DFT results

Compound  Space group  Theory  Remark  Result
HfSbAs  P4/nmm  DFT (r2SCAN)  -  calculated band gap Eg 0.00 eV
Na2Ga2Te3S  C2  r²SCAN+rVV10 shifted to the HSE06 gap  -  refractive index at 589 nm in a direction 4° from the a axis 2.61; RI at 589 nm (along b) 2.71; refractive index approximately perpendicular to (001) at a wavelength of 589 nm 2.77
Lu2Zr2O7  C2/m  DFT (r2SCAN)  elastically unstable  C46 21.7 GPa
InSb2Se  Cm  r²SCAN+rVV10  -  electronic DOS at the Fermi energy 0.24 per eV per atom
AsTeSe2  P1  hybrid DFT (HSE06)  -  calculated smallest direct gap 1.66 eV; calculated Eg (with SOC) 1.36 eV; calculated Eg^dir (with SOC) 1.62 eV
Tl6PaCl12  R-3  r²SCAN+rVV10  -  Tl 6s electron count per atom (filled states) 1.9; normalized first moment of the occupied Tl 6s projected density of states about EF -3.14 eV; Tl 6p electron count per atom (filled states) 0.8; Pa 6d electron count per atom (filled states) 2.5; Pa 5f electron count per atom (filled states) 1.6; normalized first moment of the occupied Pa 5f projected density of states about EF -2.69 eV
CsPtO2  Cmcm  r²SCAN+rVV10  -  O quadrupolar coupling constant CQ (absolute value) 2.83 MHz; highest zero-field quadrupole resonance frequency of the O nuclei 0.836 MHz
SnGe2Br6  P-3m1  r²SCAN+rVV10  -  Sn 5s electron count per atom (filled states) 2.0; centroid of the occupied Sn 5s PDOS (E_VBM = 0) -4.96 eV; Sn 5p electron count per atom (filled states) 1.5; Ge 4s electron count per atom (filled states) 2.0; centroid of the occupied Ge 4s PDOS (E_VBM = 0) -6.34 eV; Ge 4p electron count per atom (filled states) 1.6
AcUZrS6  P-31c  r²SCAN+rVV10  -  Zr 4d electron count per atom (filled states) 2.5; S 3p electron count per atom (filled states) 4.5; centroid of the occupied S 3p PDOS (E_VBM = 0) -2.15 eV
GeAs2  Pbam  r²SCAN+rVV10  -  first-neighbor distance r(Ge–As) 2.43 angstrom; smallest arsenic–arsenic separation d_min 2.49 angstrom
Rb2NaPuBr5  Cmc21  r²SCAN+U  -  Br 4p electron count per atom (filled states) 5.6; centroid of the occupied Br 4p PDOS (E_VBM = 0) -4.82 eV
Co3NiRh4  I4/mmm  DFT (r2SCAN)  -  mean interband ε″ (800–2500 nm) 45
Sr4As  Pm-3m  r²SCAN+rVV10  -  real part of the dielectric function at 633 nm 0.83; imaginary relative permittivity (2nk) at 633 nm 6.2
Ba4MnSn3O12  Im-3m  r²SCAN+U  -  local magnetic moment on Mn 2.73 μB
Cu6Zn6Sn  Immm  DFT (r2SCAN)  -  bare intraband plasma frequency ħω_p 5.22 eV; smallest principal Drude plasma energy ħω_p 5.01 eV; lowest bulk plasmon energy 13.15 eV; quasi-static Q_LSPR (−ε1/ε2) at 633 nm 1.2; solar absorptance at zero transmittance 22 %; visible transmittance T_vis at a film thickness of 10 nm 17 %
K2MgCuH5  Cmc21  DFT (r2SCAN)  -  me* (DOS) 2.5 mₑ; effective density of states in the conduction band at 300 K 1e+20 cm⁻³; energy offset of the second conduction band from the first 0.00 eV; hole effective mass 1.5 mₑ; DOS effective mass m*_DOS (holes) 2.9 mₑ; effective density of states in the valence band at 300 K 1.2e+20 cm⁻³